Calculated properties

formula & case & method & remark & initial-state indium 1s core-electron binding energy minus its mean value in the film without defects [eV] & initial-state indium 1s core-electron binding energy minus that of the same atom without the defect [eV] \\
\hline
amorphous indium-gallium oxide (1:1 In:Ga) & In atom (bonded to 5 O; to 6 O without the defect; 2.72 Å from the defect) at interstitial H (charge +1; as a hydroxyl; nearest metals In at 2.7 Å, In at 2.7 Å, In at 2.7 Å, Ga at 3.0 Å and In at 3.3 Å) & DFT (r2SCAN) & not checked against measurements; a learned potential made the glass; without the cell's charged background, about 0.2 eV higher per unit of positive charge; with the core hole its sign may differ & 0.39 & 0.13 \\
amorphous phase of In-Ga-Zn-O with 1:2:1 cation stoichiometry & In atom (bonded to 5 O; 3.99 Å from the defect) at interstitial H (charge -1; as a hydroxyl; nearest metals Zn at 2.5 Å, Zn at 2.5 Å, Zn at 2.5 Å, Ga at 3.2 Å and Ga at 3.2 Å) & DFT (r2SCAN) & not checked against measurements; a learned potential made the glass; metals trap two of the electrons, and in HSE06 such forms are almost never as stable as charge +1; includes a lasting rearrangement of the glass; without the cell's charged background, about 0.2 eV higher per unit of positive charge; with the core hole its sign may differ & 0.36 & 0.26 \\